Calculated properties

the gas-phase dissociative ionization e⁻ + SiH3(NsBu2) → SiH2(NsBu2) + H⁺ + 2 e⁻ was studied in ωB97M-V//ωB97X-D3(BJ) (remark: not checked against measurements), where its thermodynamic threshold energy at 0 K equals 17.25 eV.

the gas-phase dissociative ionization e⁻ + La(iPr-fmd) → La + iPr-fmd⁺ (rearranged) + 2 e⁻ (iPr-fmd: N,N'-diisopropylformamidinato) was studied in r2SCAN-D4//ωB97X-D3(BJ) (remark: not checked against measurements; a ground state's spin is unsure; an atom's spin-orbit lowering may be too small), where its thermodynamic threshold energy at 0 K equals 9.73 eV.

Within ωB97M-V//ωB97X-D3(BJ), the gas-phase dissociative electron attachment e⁻ + V(OiPr) → V + OiPr⁻ (remark: not checked against measurements; a ground state's spin is unsure) is found to have a thermodynamic threshold energy at 0 K of 2.05 eV.

the gas-phase dissociative electron attachment e⁻ + SiMe(NHMe) → SiMe + NHMe⁻ was studied in CCSD(T)//ωB97X-D3(BJ) (remark: not checked against measurements), where its thermodynamic threshold energy at 0 K equals 3.88 eV.

the gas-phase dissociative ionization e⁻ + RuBr2(CO)2 → RuBr2(CO)⁺ + CO + 2 e⁻ was studied in r2SCAN-D4//ωB97X-D3(BJ) (remark: not checked against measurements; a ground state's spin is unsure), where its thermodynamic threshold energy at 0 K equals 10.76 eV.

Within PBE0-D3(BJ)//ωB97X-D3(BJ), the gas-phase dissociative electron attachment e⁻ + ZrCpBr → ZrCp + Br⁻ (remark: not checked against measurements; a ground state's spin is unsure) is found to have a thermodynamic threshold energy at 0 K of 1.60 eV.

Within B2GP-PLYP-D3(BJ)//ωB97X-D3(BJ), the gas-phase dissociative ionization e⁻ + Ru(MeCp) → Ru⁺ + MeCp + 2 e⁻ (remark: not checked against measurements; an atom's spin-orbit lowering may be too small) is found to have a thermodynamic threshold energy at 0 K of 10.57 eV.

the gas-phase ion-pair formation e⁻ + NEt2 → CH3CHNCH2CH3⁺ + H⁻ + e⁻ (parent molecule: diethylaminyl radical) was studied in B2GP-PLYP-D3(BJ)//ωB97X-D3(BJ) (remark: not checked against measurements), where its thermodynamic threshold energy at 0 K equals 9.23 eV.

the gas-phase dissociative ionization e⁻ + RhCp(PF3) → RhCp⁺ + PF3 + 2 e⁻ was studied in r2SCAN-D4//ωB97X-D3(BJ) (remark: not checked against measurements; a ground state's spin is unsure), where its thermodynamic threshold energy at 0 K equals 8.65 eV.

H⁻ formation from gaseous RhH(PF3)3 by electron-induced ion-pair dissociation, leaving Rh(PF3)3⁺ was studied in B2GP-PLYP-D3(BJ)//ωB97X-D3(BJ) (remark: not checked against measurements), where its thermodynamic threshold energy at 0 K equals 10.05 eV.

the gas-phase dissociative ionization e⁻ + Cu(acac)(C2H4) → Cu(acac) + C2H4⁺ + 2 e⁻ (acac: acetylacetonato) was studied in r2SCAN-D4//ωB97X-D3(BJ) (remark: not checked against measurements), where its thermodynamic threshold energy at 0 K equals 12.19 eV.

Within ωB97M-V//ωB97X-D3(BJ), electron-impact cracking of GeHFCl2 gas to GeHFCl⁺ + Cl + 2e⁻ (remark: not checked against measurements) is found to have a thermodynamic threshold energy at 0 K of 12.52 eV.

Within r2SCAN-D4//ωB97X-D3(BJ), the gas-phase ion-pair formation e⁻ + InMe2(acac) → InMe2⁺ + acac⁻ + e⁻ (acac: acetylacetonato) (remark: not checked against measurements) is found to have a thermodynamic threshold energy at 0 K of 7.20 eV.

the ionizing electron–Ag(O2CH) collision yielding neutral Ag, a rearranged O2CH cation and 2 free electrons in the gas phase was studied in ωB97M-V//ωB97X-D3(BJ) (remark: not checked against measurements), where its thermodynamic threshold energy at 0 K equals 10.73 eV.

Within ωB97M-V//ωB97X-D3(BJ), electron-impact cracking of AsHF2 gas to AsHF⁺ + F + 2e⁻ (remark: not checked against measurements) is found to have a thermodynamic threshold energy at 0 K of 13.79 eV.

the gas-phase reaction e + FeH(CO) → CO⁺ + FeH + 2e was studied in CCSD(T)//ωB97X-D3(BJ) (remark: not checked against measurements; spin-contaminated), where its thermodynamic threshold energy at 0 K equals 15.53 eV.

Within r2SCAN-D4//ωB97X-D3(BJ), the gas-phase ion-pair formation e⁻ + Zn(OH)(Me-amd) → Zn(OH)⁻ + Me-amd⁺ (rearranged) + e⁻ (Me-amd: N,N'-dimethylacetamidinato) (remark: not checked against measurements) is found to have a thermodynamic threshold energy at 0 K of 10.22 eV.

the gas-phase dissociative ionization e⁻ + Zr(OiPr)4 → Zr(OiPr)3 + OiPr⁺ (rearranged) + 2 e⁻ was studied in PBE0-D3(BJ)//ωB97X-D3(BJ) (remark: not checked against measurements), where its thermodynamic threshold energy at 0 K equals 10.43 eV.

Within ωB97M-V//ωB97X-D3(BJ), the gas-phase dissociative ionization e⁻ + BClI → BI + Cl⁺ + 2 e⁻ (remark: not checked against measurements) is found to have a thermodynamic threshold energy at 0 K of 16.66 eV.

Within CCSD(T)//ωB97X-D3(BJ), dissociative electron attachment to gas-phase CFBrI yielding I⁻ and CFBr (remark: not checked against measurements) is found to have a thermodynamic threshold energy at 0 K of -1.73 eV.

the gas-phase dissociative ionization e⁻ + Nb(OEt)5 → Nb(OEt)4 + OEt⁺ (rearranged) + 2 e⁻ was studied in PBE0-D3(BJ)//ωB97X-D3(BJ) (remark: not checked against measurements), where its thermodynamic threshold energy at 0 K equals 10.06 eV.

the gas-phase ion-pair formation e⁻ + CoF2(OH) → CoF(OH)⁺ + F⁻ + e⁻ was studied in ωB97M-V//ωB97X-D3(BJ) (remark: not checked against measurements), where its thermodynamic threshold energy at 0 K equals 9.94 eV.

Within PBE0-D3(BJ)//ωB97X-D3(BJ), the gas-phase dissociative ionization e⁻ + InMe2(nBu) → InMe2⁺ + nBu + 2 e⁻ (remark: not checked against measurements) is found to have a thermodynamic threshold energy at 0 K of 8.23 eV.

Within B2GP-PLYP-D3(BJ)//ωB97X-D3(BJ), the gas-phase dissociative ionization e⁻ + ZnH(hmds) → ZnH + hmds⁺ (rearranged) + 2 e⁻ (hmds: bis(trimethylsilyl)amido) (remark: not checked against measurements) is found to have a thermodynamic threshold energy at 0 K of 9.70 eV.